DFT results

Formula & Case & Method & Remark & Intensity-weighted average harmonic wavenumber [cm-1] \\
\hline
hydroxylated (101) face of α-cristobalite SiO2 with 4.9 OH nm⁻² present as single silanols & band of the bend of OH bonded to Si (mixed with the motion of the slab's own bonds; Si-O stretch of OH bonded to Si; the lower in wavenumber of 2 such; 2 modes per cell) at the reacting site before the step O-HfCl3* + O → O-HfOCl2* + Cl (earlier: HfCl4 binds at O-H and loses Cl as HCl), 1.6 nm² cell & r2SCAN+rVV10 & such values missed their lab check in r2SCAN+rVV10; less sure, as it couples to atoms that were held & 861 \\